DFT results

* HgTe₃ (mercury telluride) (Im-3m): r2SCAN+rVV10 K_0 56 GPa
* MnOSbSm (P4/nmm): HSE06 hybrid DFT (remark: 4f levels left out) theoretical direct band gap 1.45 eV